Calculated properties

compound; system; method; remark; result
non-crystalline InGaZnO₄; "Ga atom (neighbours O at 1.83, 1.86, 1.88 and 1.89 Å; nearest metal Ga at 3.10 Å; 2.83 Å from the defect) at interstitial H (charge 0; as H on metal; nearest metals Zn at 1.8 Å, Ga at 2.5 Å, Ga at 2.6 Å, Ga at 2.8 Å and Zn at 2.9 Å)"; r²SCAN; "a learned potential made the glass; the structure isn't a minimum in HSE06; this method's Ga and In couplings were 30 to 70% too small in two measured radicals; the isotropic part lacks core polarization; this form is never the stable one in HSE06"; "isotropic ⁶⁹Ga hyperfine coupling -21.9 MHz; principal ⁶⁹Ga hyperfine value (smallest in size) -21.3 MHz; principal ⁶⁹Ga hyperfine value (middle in size) -21.4 MHz; principal ⁶⁹Ga hyperfine value (largest in size) -23.0 MHz"
a-InGaO (In:Ga = 1:5); "Ga atom (neighbours O at 1.82, 1.86 and 1.95 Å; nearest metal Ga at 2.79 Å; 1.83 Å from the defect) with the most spin in its sphere at an O vacancy (charge +1; the missing O was bonded to 3 Ga; nearest metals Ga at 1.8 Å, Ga at 2.2 Å, Ga at 2.2 Å, Ga at 2.7 Å and Ga at 3.4 Å)"; LAK on r²SCAN geometries; "not checked against measurements; a learned potential made the glass; the isotropic part lacks core polarization; this form is never the stable one in HSE06"; "isotropic ⁶⁹Ga hyperfine coupling 3293 MHz; principal ⁶⁹Ga hyperfine value (smallest in size) 3213 MHz; principal ⁶⁹Ga hyperfine value (middle in size) 3216 MHz; principal ⁶⁹Ga hyperfine value (largest in size) 3450 MHz"
amorphous mixed oxide of indium, gallium and zinc in the atomic proportions 1:3:2; "Ga atom (neighbours O at 1.83, 1.84, 1.85 and 1.87 Å; nearest metal Ga at 3.04 Å; 4.5 Å from the defect) at an O vacancy (charge +1; the missing O was bonded to 2 In and 1 Ga; nearest metals In at 1.6 Å, In at 2.3 Å, Ga at 2.8 Å, Zn at 3.3 Å and Ga at 3.4 Å)"; HSE06 on r²SCAN geometries; "not checked against measurements; a learned potential made the glass; this method's Ga and In couplings were 30 to 70% too small in two measured radicals; the isotropic part lacks core polarization; this form is never the stable one in HSE06"; "isotropic ⁶⁹Ga hyperfine coupling 48.0 MHz; principal ⁶⁹Ga hyperfine value (smallest in size) 45.7 MHz; principal ⁶⁹Ga hyperfine value (middle in size) 45.9 MHz; principal ⁶⁹Ga hyperfine value (largest in size) 52.5 MHz"
non-crystalline Ga₂O₃; "Ga atom (neighbours O at 1.81, 1.83, 1.85 and 1.86 Å; nearest metal Ga at 3.02 Å; 4.39 Å from the defect) at an O vacancy (charge +1; the missing O was bonded to 3 Ga; nearest metals Ga at 1.7 Å, Ga at 2.0 Å, Ga at 2.3 Å, Ga at 3.1 Å and Ga at 3.6 Å)"; r²SCAN; "not checked against measurements; a learned potential made the glass; this method's Ga and In couplings were 30 to 70% too small in two measured radicals; the isotropic part lacks core polarization; this form is never the stable one in HSE06"; "isotropic ⁶⁹Ga hyperfine coupling 62.2 MHz; principal ⁶⁹Ga hyperfine value (smallest in size) 59.0 MHz; principal ⁶⁹Ga hyperfine value (middle in size) 59.9 MHz; principal ⁶⁹Ga hyperfine value (largest in size) 67.9 MHz"
a-GaZnO (Ga:Zn = 2:1); "Ga atom (neighbours O at 1.81, 1.81, 1.92 and 1.93 Å; nearest metal Zn at 2.85 Å; 3.94 Å from the defect) at an O vacancy (charge +1; the missing O was bonded to 2 Ga and 1 Zn; nearest metals Zn at 1.6 Å, Ga at 1.7 Å, Ga at 2.7 Å, Ga at 3.2 Å and Ga at 3.5 Å)"; r²SCAN; "not checked against measurements; a learned potential made the glass; this method's Ga and In couplings were 30 to 70% too small in two measured radicals; the isotropic part lacks core polarization; this form is never the stable one in HSE06"; "isotropic ⁶⁹Ga hyperfine coupling -10.3 MHz; principal ⁶⁹Ga hyperfine value (smallest in size) -9.8 MHz; principal ⁶⁹Ga hyperfine value (middle in size) -10.4 MHz; principal ⁶⁹Ga hyperfine value (largest in size) -10.7 MHz"
amorphous mixed oxide of indium, gallium and zinc in the atomic proportions 1:4:1; "Ga atom (neighbours O at 1.80, 1.83, 1.98 and 2.23 Å; nearest metal Zn at 2.62 Å; 1.98 Å from the defect) at an O vacancy (charge +1; the missing O was bonded to 1 Ga and 2 Zn; nearest metals Zn at 1.6 Å, Ga at 2.0 Å, Zn at 2.2 Å, Ga at 3.2 Å and In at 3.6 Å)"; r²SCAN; "not checked against measurements; a learned potential made the glass; this method's Ga and In couplings were 30 to 70% too small in two measured radicals; the isotropic part lacks core polarization; this form is never the stable one in HSE06"; "isotropic ⁶⁹Ga hyperfine coupling 825 MHz; principal ⁶⁹Ga hyperfine value (smallest in size) 771 MHz; principal ⁶⁹Ga hyperfine value (middle in size) 775 MHz; principal ⁶⁹Ga hyperfine value (largest in size) 929 MHz"
a-GaZnO (Ga:Zn = 1:1); "Ga atom (neighbours O at 1.83, 1.84, 1.86 and 1.91 Å; nearest metal Zn at 3.05 Å; 2.6 Å from the defect) at interstitial H (charge 0; as H on metal; nearest metals Zn at 1.8 Å, Ga at 2.6 Å, Ga at 2.7 Å, Ga at 2.8 Å and Ga at 2.9 Å)"; LAK on r²SCAN geometries; "a learned potential made the glass; the isotropic part lacks core polarization; this form is never the stable one in HSE06"; "isotropic ⁶⁹Ga hyperfine coupling -39.7 MHz; principal ⁶⁹Ga hyperfine value (smallest in size) -38.1 MHz; principal ⁶⁹Ga hyperfine value (middle in size) -39.8 MHz; principal ⁶⁹Ga hyperfine value (largest in size) -41.3 MHz"
amorphous Ga-Zn oxide (Ga:Zn = 5:1); "Ga atom (neighbours O at 1.85, 1.89 and 1.91 Å; nearest metal Ga at 3.04 Å; 1.89 Å from the defect) with the most spin in its sphere at an O vacancy (charge +1; the missing O was bonded to 2 Ga and 1 Zn; nearest metals Ga at 1.9 Å, Ga at 2.0 Å, Zn at 2.5 Å, Ga at 3.0 Å and Ga at 3.2 Å)"; HSE06 on r²SCAN geometries; "not checked against measurements; a learned potential made the glass; this method's Ga and In couplings were 30 to 70% too small in two measured radicals; the isotropic part lacks core polarization; this form is never the stable one in HSE06"; "isotropic ⁶⁹Ga hyperfine coupling 2018 MHz; principal ⁶⁹Ga hyperfine value (smallest in size) 1955 MHz; principal ⁶⁹Ga hyperfine value (middle in size) 1961 MHz; principal ⁶⁹Ga hyperfine value (largest in size) 2137 MHz"
amorphous In-Ga oxide (In:Ga = 3:1); metal with the most spin at an O vacancy (charge +1); LAK on r²SCAN geometries; "not checked against measurements; a learned potential made the glass; the isotropic part lacks core polarization; such forms are almost never the stable ones; some sites may ionize in a larger cell"; "isotropic ⁶⁹Ga hyperfine coupling (mean over 9 sites where that is Ga) 1654 MHz; isotropic ⁶⁹Ga hyperfine coupling (lowest of 9 sites where that is Ga) 1025 MHz; isotropic ⁶⁹Ga hyperfine coupling (highest of 9 sites where that is Ga) 2392 MHz; scatter (1σ) of the isotropic ⁶⁹Ga hyperfine coupling (over 9 sites where that is Ga) 472 MHz"
a-GaZnO (Ga:Zn = 1:5); "Ga atom (neighbours O at 1.82, 1.84 and 1.84 Å; nearest metal Zn at 2.88 Å; 1.71 Å from the defect) with the most spin in its sphere at an O vacancy (charge +1; the missing O was bonded to 1 Ga and 3 Zn; nearest metals Ga at 1.7 Å, Zn at 1.9 Å, Zn at 2.2 Å, Zn at 2.7 Å and Zn at 3.3 Å)"; r²SCAN; "not checked against measurements; a learned potential made the glass; the structure isn't a minimum in HSE06; this method's Ga and In couplings were 30 to 70% too small in two measured radicals; the isotropic part lacks core polarization; this form is never the stable one in HSE06"; "isotropic ⁶⁹Ga hyperfine coupling 454 MHz; principal ⁶⁹Ga hyperfine value (smallest in size) 406 MHz; principal ⁶⁹Ga hyperfine value (middle in size) 411 MHz; principal ⁶⁹Ga hyperfine value (largest in size) 544 MHz"
amorphous mixed oxide of indium, gallium and zinc in the atomic proportions 1:3:6; "Ga atom (neighbours O at 1.81, 1.82 and 1.93 Å; nearest metal Ga at 2.65 Å; 1.89 Å from the defect) with the most spin in its sphere at an O vacancy holding one H (charge 0; as H on metal; the missing O was bonded to 1 In, 2 Ga and 1 Zn; nearest metals Ga at 1.7 Å, Ga at 1.9 Å, Zn at 1.9 Å, In at 2.6 Å and Ga at 3.2 Å)"; LAK on r²SCAN geometries; "not checked against measurements; a learned potential made the glass; the isotropic part lacks core polarization; this form is never the stable one in HSE06"; "isotropic ⁶⁹Ga hyperfine coupling 1059 MHz; principal ⁶⁹Ga hyperfine value (smallest in size) 993 MHz; principal ⁶⁹Ga hyperfine value (middle in size) 999 MHz; principal ⁶⁹Ga hyperfine value (largest in size) 1185 MHz"
amorphous mixed oxide of indium, gallium and zinc in the atomic proportions 1:2:1; "Ga atom (neighbours O at 1.87, 1.94, 2.00, 2.00 and 2.03 Å; nearest metal Ga at 2.95 Å; 1.85 Å from the defect) at an O vacancy (charge +1; the missing O was bonded to 3 Ga; nearest metals Ga at 1.8 Å, Ga at 1.9 Å, Ga at 2.1 Å, Zn at 2.7 Å and Ga at 3.6 Å)"; HSE06 on r²SCAN geometries; "not checked against measurements; a learned potential made the glass; this method's Ga and In couplings were 30 to 70% too small in two measured radicals; the isotropic part lacks core polarization; this form is never the stable one in HSE06"; "isotropic ⁶⁹Ga hyperfine coupling 52.8 MHz; principal ⁶⁹Ga hyperfine value (smallest in size) 40.4 MHz; principal ⁶⁹Ga hyperfine value (middle in size) 41.8 MHz; principal ⁶⁹Ga hyperfine value (largest in size) 76.2 MHz"
amorphous In-Ga oxide (In:Ga = 1:1); "Ga atom (neighbours O at 1.83, 1.94, 2.04 and 2.10 Å; nearest metal Ga at 2.71 Å; 1.73 Å from the defect) with the most spin in its sphere at an O vacancy (charge +1; the missing O was bonded to 1 In and 2 Ga; nearest metals Ga at 1.7 Å, Ga at 1.7 Å, In at 2.6 Å, In at 3.6 Å and In at 3.9 Å)"; HSE06 on r²SCAN geometries; "not checked against measurements; a learned potential made the glass; this method's Ga and In couplings were 30 to 70% too small in two measured radicals; the isotropic part lacks core polarization; this form is never the stable one in HSE06"; "isotropic ⁶⁹Ga hyperfine coupling 1399 MHz; principal ⁶⁹Ga hyperfine value (smallest in size) 1340 MHz; principal ⁶⁹Ga hyperfine value (middle in size) 1342 MHz; principal ⁶⁹Ga hyperfine value (largest in size) 1516 MHz"
amorphous mixed oxide of indium, gallium and zinc in the atomic proportions 1:1:2; "Ga atom (neighbours O at 1.85, 1.85, 1.88 and 1.89 Å; nearest metal Ga at 2.74 Å; 5.07 Å from the defect) at an O vacancy (charge +1; the missing O was bonded to 1 In, 1 Ga and 2 Zn; nearest metals In at 1.8 Å, Zn at 2.4 Å, Zn at 2.4 Å, Ga at 2.7 Å and Zn at 3.4 Å)"; r²SCAN; "not checked against measurements; a learned potential made the glass; this method's Ga and In couplings were 30 to 70% too small in two measured radicals; the isotropic part lacks core polarization; this form is never the stable one in HSE06"; "isotropic ⁶⁹Ga hyperfine coupling 47.8 MHz; principal ⁶⁹Ga hyperfine value (smallest in size) 44.1 MHz; principal ⁶⁹Ga hyperfine value (middle in size) 44.5 MHz; principal ⁶⁹Ga hyperfine value (largest in size) 54.7 MHz"
a-InGaO (In:Ga = 2:1); "Ga atom (neighbours O at 1.82, 1.86 and 1.96 Å; nearest metal In at 2.84 Å; 2.68 Å from the defect) with the most spin in its sphere at an O vacancy holding one H (charge 0; as H on metal; the missing O was bonded to 2 In and 1 Ga; nearest metals In at 1.9 Å, In at 2.0 Å, Ga at 2.7 Å, In at 3.4 Å and In at 3.6 Å)"; r²SCAN; "not checked against measurements; a learned potential made the glass; it may ionize in a larger cell; this method's Ga and In couplings were 30 to 70% too small in two measured radicals; the isotropic part lacks core polarization; this form is never the stable one in HSE06"; "isotropic ⁶⁹Ga hyperfine coupling 2197 MHz; principal ⁶⁹Ga hyperfine value (smallest in size) 2120 MHz; principal ⁶⁹Ga hyperfine value (middle in size) 2122 MHz; principal ⁶⁹Ga hyperfine value (largest in size) 2350 MHz"